Simulation summary

Cr2TaMoC4 [Cm] was studied in TM (remark: doubtful: it includes the strain energy of another functional's geometry), where its energy relative to the Pmm2 ordering with 44% unlike pairs equals -4.549 meV per atom.